First-principles data

When Tl2NpBr2Cl4 (C2/m) is calculated with r2SCAN+U, the magnetisation is 0.12 T.